BEEF-vdW gives alpha-dibismuth triselenide a C33 of 13.5 GPa, a C44 of 4.3 GPa and a C66 of 23.3 GPa.
BLYP gives the cerium nickel carbide CeNiC2 (Amm2, #38) a C33 of 199 GPa, a C44 of 88.8 GPa and a C66 of 54.3 GPa.